Q: What does rev-vdW-DF2 give for the band of the O-H stretch of weakly hydrogen-bonded OH bonded to Hf and Si (one mode per cell) at the reacting site after the step O-HfCl3* + MeOH → O-HfCl2(OMe)* + HCl (earlier: HfCl4 binds at O-H and loses Cl as HCl) on α-cristobalite SiO2(101) surface with 4.9 single silanol groups per nm² (1.6 nm² supercell) (remark: such values missed their lab check in r2SCAN+rVV10; the product may have lower forms)?
A: The harmonic frequency is 3507 1/cm.

Q: What does rev-vdW-DF2 give for the band of the antisymmetric Hf-O stretch of O bonded to three Hf and Si (mixed with the skeletal bend at Si bonded to three Cl and two O; one mode per cell) at the reacting site after the step O-H* + SiCl4 → O-SiCl3* + HCl on hydroxylated monoclinic HfO2(-111), with 2.3 terminal OH and 2.3 bridging OH per nm² (1.3 nm² cell) (remark: such values missed their lab check in r2SCAN+rVV10; the product may have lower forms; less sure, as it couples to atoms that were held)?
A: The harmonic frequency is 510 1/cm.

Task: estimate the r²SCAN+rVV10 result for the band of the In-O stretch of O bonded to two Ga and In (mixed with the Ga-O stretch of O bonded to two Ga and In; skeletal bend at Ga bonded to five O; one mode per cell) at the reacting site before the step O-GaMe2* + H2O → O-GaMe(OH)* + CH4 (earlier: GaMe3 binds at O-H and loses Me as CH4) on amorphous InGaZnO4 surface with 6.9 OH groups per nm² (1.2 nm² supercell) (remark: such values missed their lab check in r2SCAN+rVV10; one small patch, and a learned potential made the glass).
Answer: harmonic frequency 672 1/cm and harmonic wavenumber after deuteration (H → D) 681 1/cm

Task: estimate the r²SCAN+rVV10 result for the band of the antisymmetric C-H stretch of CH3 bonded to N (the lower in wavenumber of 2 such; 2 modes per cell) at the reacting site after the step N-Hf(NH2)(NMe2)2* + NH3 → N-Hf(NH2)2(NMe2)* + HNMe2 (earlier: Hf(NMe2)4 binds at N-H and loses NMe2 as HNMe2, then NH3 replaces the grafted group's NMe2 with NH2, releasing HNMe2) on β-Si3N4(0001) functionalized with NH2 at 6.0/nm² and NH at 6.0/nm² (1.5 nm² supercell) (remark: such values missed their lab check in r2SCAN+rVV10; the product may have lower forms).
Answer: ω_harm (intensity-weighted mean) 2943 1/cm, ν_anh (Morse estimate) 2804 1/cm and harmonic wavenumber after deuteration (H → D) 2178 1/cm

Q: What does rev-vdW-DF2 give for the band of the Mo-O stretch of O bonded to Mo (one mode per cell) at the reacting site after the step MoO2Cl* → MoO2* + Cl* (earlier: MoO2Cl2 dissociates at its bond to Cl) on bare Ru(0001) (1.0 nm² cell) (remark: such values missed their lab check in r2SCAN+rVV10; the product may have lower forms)?
A: The harmonic frequency is 935 1/cm.

Task: estimate the DFT-PBEsol result for the band of the rock of SiH2 bonded to two Ge (one mode per cell) at the reacting site before the step SiH2* → Si* + H2(g) (bridging the two atoms of one dimer (Ge and Ge)) on otherwise hydrogen-covered silicon(001)-2×1 with a top layer of germanium (2.4 nm² supercell).
Answer: harmonic frequency 370 1/cm

Q: What does rev-vdW-DF2 give for the band of the symmetric Mo-O stretch of O bonded to Mo (one mode per cell) at the reacting site after the step O-H* + MoO2Cl2 → O-MoO2Cl* + HCl on GaAs(110), with one OH on each top Ga and one H on each top As (1.4 nm² cell) (remark: the product may have lower forms)?
A: The harmonic frequency is 956 1/cm.